compound & space group & case & functional & calculated E$_g$^dir [eV] \\
\hline
Fr$_2$CsH$_3$ & I4/mmm, no. 139 & - & hybrid DFT (HSE06) & 2.935 \\
AgC$_2$N$_3$ & Pnma, no. 62 & -3% uniaxial strain along [001] & AM05 & 3.768 \\
Lu$_4$C$_3$ & I$\bar{4}$3d, no. 220 & on the lattice of Sc4C3 & HISS & 0.805 \\
Mg4SeTe3 & R3m & -2.4% biaxial strain in the (0001) plane, other dimensions held & DSH & 3.615 \\
NaAgF2 & P21/m & +2% uniaxial strain along [100], other dimensions held & evGW@r2SCAN & 4.961 \\
Rb$_2$H$_2$Te & C2/c, no. 15 & -0.8% biaxial strain in the (100) plane & r2SCAN+D3(BJ)-ATM & 3.384 \\
In$_3$Ga$_4$P$_6$As & R3m, no. 160 & -3% biaxial strain in the (0001) plane & DFT (r2SCAN) & 1.194 \\
Ca6S5Se & C2/m & - & HISS & 4.433 \\